Compound & Symmetry & Theory & Volume per atom [Å^3/atom] \\
\hline
InTiPt6 & P4/mmm & r2SCAN-L & 16.0 \\